Simulation summary

Within DFT-PBE, LiMnCoSi [F-43m] is found to have an atomic volume of 11.2 Å³/atom.